Sc3GaAl2N6 [Amm2] was studied in PET-OMat-S+D3(BJ) (machine-learned potential), where its lowest zone-center optical phonon frequency (negative if imaginary) equals -188.1 cm⁻¹. Within HSEsol, a two-dimensional crystal of CoBrCl (isotropic in-plane strain of +0.5%) is found to have a total magnetic moment per atom of 1.0 μB/atom. Within r²SCAN, BaGeMoO6 [P312, no. 149] is found to have a conduction-band effective mass of 0.84 m_e. Within r2SCANh+D4, Hg2ZnS2Se [P3m1, no. 156] is found to have a calculated band gap E_g of 0.4 eV. MgGaAlSe4 [I-4, no. 82] (pressurized to 1 GPa) was studied in r²SCAN, where its hole effective mass (harmonic mean over directions) equals 0.691 m_e. Within PBE, Sn2GeSi [Pmm2, no. 25] (-2% (001) biaxial strain) is found to have a lowest zone-center optical phonon frequency (negative if imaginary) of 55.14 cm⁻¹. Within vdW-DF-cx, LiCrS2 [P-3m1, no. 164] (remark: not the ground state) is found to have a total magnetic moment per atom of 0.8 μB/atom. Within PET-OMat-S (machine-learned potential), TaNbAsSb [Pc] is found to have a formation energy from the elements of -0.2 eV atom⁻¹. O3-NaCoO2 [R-3m] (at 20 GPa) was studied in revPBE (remark: doubtful), where its conduction-band effective mass equals 1.19 m_e. Within rev-vdW-DF2, Ge2SbGaTe5 [P3m1, no. 156] (+2.4% (0001) biaxial strain) is found to have an elastic strain energy of 6.134 meV per atom and a mean in-plane stress (negative in compression) of 1.424 GPa. CsRbNi2F8 [P4/nmm, no. 129] was studied in r²SCAN, where its largest local magnetic moment (spin contribution) equals 2.140 μ_B. TiSi6C7 [R3m] (+1.5% uniaxial strain along [0001]) was studied in GFN1-xTB (tight binding), where its calculated E_g (direct) equals 0.753 eV. WMoN2Cl2 [P-6m2, no. 187] was studied in PBE+D3(BJ), where its length of lattice vector a equals 2.978 angstrom, its lattice constant c equals 10.62 angstrom, its crystallographic density D_x equals 7.707 g/cc and its mean nearest-neighbor separation equals 2.282 angstrom. Within MACE-MPA-0 (machine-learned potential), Sr2TiSnO6 [P4/mmm] (at 2.5 GPa) is found to have a volume per atom of 13 Å³/atom. Within PET-OMAD-S (machine-learned potential), ScPb2NbO6 [Amm2, no. 38] (-1% (001) biaxial strain) is found to have a volume per atom of 14 Å³/atom. Cu2InScO4 [P2/m, no. 10] was studied in PBE, where its conduction-band effective mass equals 0.65 m_e.